First-principles data

TASK gives Li1 Pt7 (Fm$\bar{3}$m) (remark: not checked against measurements) a Fermi surface area summed over both spins of 56.8 Å⁻², a mean Fermi velocity of 5.57 ×10⁵ m/s and a density of states at the Fermi level of 1.13 states/(eV atom).
ωB97M-V//PBE0-D3(BJ) gives gaseous W(CO)5(CNMe) (CNMe: methyl isocyanide) a ground-state spin multiplicity of 1.
r²SCAN predicts that interstitial hydrogen in amorphous Ga$_{2}$O$_{3}$ (charge -1, as a hydroxyl whose O is bonded to Ga at 1.91 Å, Ga at 1.98 Å, with the next O 2.21 Å from H) (remark: a learned potential made the glass; this method's wavenumbers just missed their lab check) has a harmonic O-H stretch wavenumber of 3687 cm-1, a O-H bond length of 0.968 Å and a Bader charge of H of 0.59 e.
ωB97X-D3(BJ) gives gaseous Sn(NEtMe)4 (name: tetrakis(ethylmethylamido)tin) a zero-point energy of 12.092 eV.
HSE06 gives N on O's site next to interstitial H in rutile SnO2 (P42/mnm) (charge +1, spin 1/2, about Cs symmetry, nucleus: N with 3 Sn at 2.10 to 2.13 Å, part of the defect and with the most spin) (remark: a lower, rearranged state exists) an isotropic ¹⁴N hyperfine coupling a of 31.9 MHz, an axial ¹⁴N hyperfine coupling b (A∥ = a + 2b) of 41.7 MHz, a quadrupole coupling eQVzz/h of ¹⁴N of 4.13 MHz, a field-gradient asymmetry η of 0.04, a net spin on the atom (in its Voronoi cell) of 0.937 electrons and a net s spin on the atom (in its PAW sphere) of 0.023 electrons.
optB88-vdW//rev-vdW-DF2 gives adsorbed cyclo[CCCHCHCHCH] on the Al-terminated Al$_{3}$Ti(110) surface (remark: the same calculation in rev-vdW-DF2 missed its lab check) a formation energy (against CH4(g) and H2(g)) of 6.68 eV.
PBEsol predicts that the Li atom adsorbed on the Al/Li-terminated (111) surface of L1_2 Al$_{3}$Li (top atoms shifted to the lowest form found in the cut's own cell) (remark: the same calculation in r2SCAN missed its lab check on pure metals' adatoms; this form of the face wouldn't be stable in equilibrium) has a migration barrier (along [10-1]) of 0.27 eV and a migration barrier (across [10-1]) of 0.28 eV.
harmonic transition-state theory on rev-vdW-DF2 gives the reaction NH3* → NH2* + H* on W(110) (remark: this method missed its lab check on barriers) a log10 of the forward rate constant in s⁻¹ (200 °C) of 4.8, a log10 of the forward rate constant in s⁻¹ (300 °C) of 6.1, a log10 of the forward rate constant in s⁻¹ (400 °C) of 7.0, a log10 of the backward rate constant in s⁻¹ (300 °C, per site at unit coverages) of -1.6 and a log10 of the reaction probability per collision from the gas (300 °C) of -0.1.
transition-state theory on r2SCAN-D4//PBE0-D3(BJ) gives the gas-phase reaction InH2(NMe2) → InH + HNMe2 (remark: not checked against measurements) a log10 of the high-pressure rate constant in s⁻¹ (200 °C) of -5.8, a log10 of the high-pressure rate constant in s⁻¹ (300 °C) of -2.3 and a log10 of the high-pressure rate constant in s⁻¹ (400 °C) of 0.1.
HSE06 ΔSCF on r2SCAN+rVV10 geometries predicts that a surface O atom (bonded to Si, and to Zr of the adsorbate; 0.4 Å below the adsorbate-free surface's top heavy atom) beside the adsorbed product of the step O-Zr(NMe2)3* + H2O → O-Zr(NMe2)2(OH)* + HNMe2 (earlier: Zr(NMe2)4 binds at O-H and loses NMe2 as HNMe2) on α-cristobalite SiO2(101) with 4.9 single silanols per nm² (coverage 0.61 per nm²) (remark: its lab check passed, but had no case like this; the product may have lower forms) has a core-level O 1s binding energy (from the vacuum level of the adsorbate-free surface, calibrated to one measured line) of 536.81 eV and a core-level O 1s binding-energy shift (relative to the substrate's own line) of -1.15 eV.
r²SCAN gives an O atom (bonded to 3 In at 2.03 to 2.15 Å) in amorphous In$_{2}$O$_{3}$ (defect-free, quenched sample 3) (remark: such values missed their lab check; a learned potential made the glass) a quadrupole coupling C_Q of ¹⁷O of 3.63 MHz and a field-gradient asymmetry η of 0.46.
scalar-relativistic MP2 predicts that an isolated neutral Be–P atom pair (lowest electronic state found, relative to the separate atoms) (remark: not checked against measurements) has an interaction energy (1.3 Å apart) of 6.070 eV, an interaction energy (1.4 Å apart) of 3.402 eV, an interaction energy (1.5 Å apart) of 1.375 eV, an interaction energy (1.6 Å apart) of 0.116 eV and an interaction energy (1.8 Å apart) of -0.781 eV.
HSE06 gives an O vacancy holding one H in amorphous InGaZnO4 of low density (5.53 g/cm³) (mean over 3 sites with 3 In + 1 Ga around the site) (remark: a learned potential made the glass; not checked against measurements; leaves out levels buried in the valence band; some of its traps are shallow in r2SCAN, and may ionise in a larger cell) a filled Kohn-Sham defect level relative to the conduction band minimum (charge -1) of -1.45 eV.
r2SCAN+rVV10//rev-vdW-DF2 gives the surface reaction Ta(CH$_{3}$CH(CH$_{2}$)CH$_{3}$)Cl$_{4}$(ads) + H(ads) → TaCl$_{4}$(ads) + CH$_{3}$CH(CH$_{3}$)CH$_{3}$(ads) on aluminum-terminated Al$_{3}$Ta(110) (remark: the same calculation in rev-vdW-DF2 missed its lab check; a lower minimum lies just before the saddle) an activation barrier from the separately adsorbed reactants of 0.22 eV.
r²SCAN gives a substitutional Ca impurity at the Hf site in m-hafnium dioxide a unpaired electrons (charge 0) of 0.0, a unpaired electrons (charge -1) of 1 and a unpaired electrons (charge -2) of 0.0.
r2SCAN+rVV10 predicts that the reaction PH* → P* + H* (decomposition of an adsorbed fragment; the group's H moves to a surface Si atom that is two bonds from its site) bridging the two atoms of one dimer (Si and Si) on otherwise clean Si$_{0.5}$Ge$_{0.5}$(001)(2×1) of an unrelaxed epilayer lattice-locked to silicon, −2.0% biaxial strain (2.36 nm² cell) (remark: one random arrangement of the alloy) has a zero-point correction to the activation barrier of -0.09 eV.
r²SCAN gives Al on Ge's site in diamond-cubic Ge (Fd-3m) (at the measured lattice, charge -1) (remark: such values missed their lab check; one k-point can split like atoms by about 0.3 eV) an initial-state Ge 2p binding-energy shift from the perfect crystal (mean over 4 atoms 2.4 Å from the defect's centre) of -0.69 eV and an initial-state Ge 2p binding-energy shift from the perfect crystal (mean over 11 atoms 4.0 Å from the defect's centre) of -0.24 eV.
RPBE on r2SCAN geometries predicts that W-site Pd at a (110) planar stacking fault (SF) in tungsten disilicide (I4/mmm) (with a shift of 1/4[1-11]) (remark: not checked against measurements) has a segregation energy (on the site nearest the fault plane, negative if bound) of 0.434 eV and a segregation energy (on the lowest site near the fault, negative if bound) of -0.254 eV.
rev-vdW-DF2 predicts that loss of a C atom from CNH$_{2}$* to the Si-terminated CoSi$_{2}$(111) surface, leaving NH$_{2}$* + C* has a C-N distance in the transition state (breaking bond) of 2.32 Å, a magnitude of the transition state's imaginary frequency (rigid slab) of 257 cm-1, a net Bader charge on the adsorbate in the transition state of -1.97 e and a zero-point correction to the forward barrier of -0.10 eV.
rev-vdW-DF2 predicts that the reaction Co(CO)3(NO)(g) + Al(CH3)3(g) → CoAl(s) + HCN(g) + 4 CO(g) + 2 H2(g) + CH4(g) (remark: this method missed its lab check, putting depositions too far uphill) has an electronic reaction energy of 2.39 eV, a reaction free energy with each gas at 1 bar (200 °C) of -1.67 eV, a reaction free energy with each gas at 1 bar (300 °C) of -2.40 eV and a reaction free energy with each gas at 1 bar (400 °C) of -3.12 eV.
LAK on r2SCAN geometries gives an O atom (bonded to 3 In and 1 Zn; 3.21 Å from the defect) at interstitial H (charge -1; as H on metal; nearest metals In at 1.8 Å, In at 1.9 Å, Zn at 3.1 Å, In at 3.3 Å and Ga at 3.3 Å) in amorphous In-Ga-Zn-O (In:Ga:Zn = 4:1:1) (remark: such values missed their lab check; a learned potential made the glass; usually not the lowest form at this charge; the sign means little, as η is near 1) a quadrupole coupling C_Q of ¹⁷O of -1.87 MHz.
PBEsol gives substitutional Ni on the Rh site at the 1/2⟨110⟩ edge dislocation in metallic rhodium (Fm$\bar{3}$m) (Burgers vector 1/2⟨110⟩, line along ⟨112⟩, glide plane (111), one defect per 9.3 Å of line) a distance from Ni to its nearest atom (at the core) of 2.49 Å, a Löwdin charge of Ni (at the core) of 0.41 e, a distance of its best site from the core's centre of 4.1 Å and an excess Voronoi volume of its best site in the clean core of -2.3 %.
ωB97M-V//ωB97X-D3(BJ) gives gaseous VO (name: vanadium monoxide) a ground-state spin multiplicity of 4.
one-shot HSE06 on r2SCAN+rVV10 orbitals and geometries predicts that a free-standing ZrO$_{2}$ slab (parent phase: tetragonal P42/nmc, orientation: (100), cation layers: 16) (indexed on a 3.6 × 3.6 × 5.2 Å cell, bare) (remark: not checked against measurements; the k-mesh can miss a band edge) has an ionisation energy (mean of both faces) of 6.63 eV, an electron affinity (mean of both faces) of 1.50 eV and a theoretical band gap (counting any surface states) of 5.13 eV.